Calculated properties

monoclinic TaScCa2N4 [P2/m] by r2SCAN meta-GGA => elastic constant (C11) 384 GPa, elastic constant (C12) 85.9 GPa, elastic constant (C13) 79.4 GPa, elastic constant (C22) 392 GPa, elastic constant (C23) 77.1 GPa, elastic constant (C33) 384 GPa
monoclinic AuAg3La [P21/m] by r2SCAN meta-GGA => elastic constant (C11) 106 GPa, elastic constant (C12) 65.2 GPa, elastic constant (C13) 85.6 GPa, elastic constant (C22) 113 GPa, elastic constant (C23) 64.6 GPa, elastic constant (C33) 105 GPa
monoclinic zinc chromate [P21/c] by r2SCAN meta-GGA => elastic constant (C44) 27.1 GPa, elastic constant (C55) 27.6 GPa, elastic constant (C66) 33.7 GPa, elastic constant (C15) -15.1 GPa, elastic constant (C25) -11.4 GPa, elastic constant (C35) -29.1 GPa
triclinic Hf3CeO8 [P-1] by r2SCAN meta-GGA => elastic constant (C11) 319 GPa, elastic constant (C12) 81.9 GPa, elastic constant (C13) 106 GPa, elastic constant (C22) 268 GPa, elastic constant (C23) 76.9 GPa, elastic constant (C33) 255 GPa
orthorhombic In2BaSe4 [Cccm] by r²SCAN+rVV10 => elastic constant (C11) 80.4 GPa, elastic constant (C12) 18.0 GPa, elastic constant (C13) 17.0 GPa, elastic constant (C22) 46.3 GPa, elastic constant (C23) 17.6 GPa, elastic constant (C33) 48.0 GPa
monoclinic BiY4As2Te [P2/m] by r²SCAN+rVV10 => elastic constant (C44) 62.7 GPa, elastic constant (C55) 62.7 GPa, elastic constant (C66) 49.2 GPa, elastic constant (C15) -20.4 GPa, elastic constant (C25) 20.3 GPa, elastic constant (C35) -0.1 GPa
orthorhombic RhMgLa [Pnma] by r2SCAN meta-GGA => elastic constant (C11) 84.0 GPa, elastic constant (C12) 62.7 GPa, elastic constant (C13) 53.4 GPa, elastic constant (C22) 102 GPa, elastic constant (C23) 61.6 GPa, elastic constant (C33) 101 GPa
hexagonal SnAgLu [P-62m] by r2SCAN meta-GGA => elastic constant (C11) 133 GPa, elastic constant (C12) 47.8 GPa, elastic constant (C13) 64.7 GPa, elastic constant (C33) 134 GPa, elastic constant (C44) 53.2 GPa